Simulation summary

According to HSE06, LiAl(BF₄)F₃ (R3) has a calculated band gap of 9.1 eV.

According to GW (G0W0 from r2SCAN), Zn₅Sb₂Br₄ (C2) (start: r²SCAN) has a calculated band gap of 2.3 eV.

At the HSE06 level, Na₂CoH₅ (P4/mmm) shows a calculated band gap of 2.7 eV.

At the HSE06 level, RbSmSe₂ (R3̄m) (remark: 4f levels left out) shows a calculated band gap of 2.6 eV.